Q: What does TASK give for B_Si + H near the 4H-SiC/SiO2 interface (polar faces) (3.7 Å from the SiO2/4H-SiC(0001) Si-face interface (interface 1), on the 4H-SiC side) (remark: one site in one model; shallow levels aren't counted)?
A: The lowest-energy charge state throughout the 4H-SiC gap is 0.00 e.